At the PET-OMAD-S+D3(BJ) (machine-learned potential) level, In2Al3PAs4 [Imm2] shows a heat of formation of -0.3 eV atom⁻¹.